Within B2GP-PLYP-D3(BJ)//ωB97X-D3(BJ), gaseous RhCp(NMe3) (name: (cyclopentadienyl)(trimethylamine)rhodium) (remark: not checked against measurements) is found to have a vertical ionization energy of 5.68 eV and an adiabatic ionization potential of 5.35 eV.
Within HSE06 on r2SCAN geometries, an amorphous oxide with a metal composition of In:Ga:Zn = 3:1:2 (no defects) (remark: such values missed their lab check; a learned potential made the glass) is found to have a mean size of the quadrupole coupling C_Q of ⁶⁷Zn (highest of 7 quenched samples) of 24.6 MHz, a scatter (1σ) of the mean size of the quadrupole coupling C_Q of ⁶⁷Zn (over 7 quenched samples) of 1.9 MHz, a mean size of the quadrupole coupling C_Q of ⁷¹Ga (mean over 7 quenched samples) of 16.0 MHz, a mean size of the quadrupole coupling C_Q of ⁷¹Ga (lowest of 7 quenched samples) of 13.0 MHz, a mean size of the quadrupole coupling C_Q of ⁷¹Ga (highest of 7 quenched samples) of 18.4 MHz and a scatter (1σ) of the mean size of the quadrupole coupling C_Q of ⁷¹Ga (over 7 quenched samples) of 1.9 MHz.
an O vacancy in amorphous In-Ga-Zn oxide (In:Ga:Zn = 4:2:3) (168-atom sample no. 1, Fermi level at the conduction band minimum, against ½O2) was studied in HSE06 hybrid DFT (remark: a learned potential made the glass; not checked against measurements), where its E_f + Em (lowest formation energy, long-range migration barrier), q = +2 equals 3.56 eV.
Within HSE06 hybrid DFT, an interstitial H atom (H_i) in quartz (SiO2) (P3_221) (M_tot = 1 μ_B at q = 0, M_tot = 0 μ_B at q = -1) (remark: one charge is never the lowest (negative U); one vibration describes it poorly; such values missed their lab check) is found to have a Huang–Rhys factor in charge state 0, starting from the geometry of charge state -1 of 70, an effective phonon energy ħΩ in charge state 0, along the 0/-1 configuration coordinate of 33 meV, a Huang–Rhys factor in charge state -1, starting from the geometry of charge state 0 of 40, an effective phonon energy ħΩ in charge state -1, along the 0/-1 configuration coordinate of 63 meV and a full width at half maximum of the emission band at 0 K for hole capture at charge -1 of 0.72 eV.